{"formula": "trigonal Ac1 H1 Li1 Sb1", "sg": "P3m1", "xc": "r2SCAN, for one domain at 0 K", "unsigned longitudinal piezoelectric modulus d in the c direction [pC/N]": 13.7}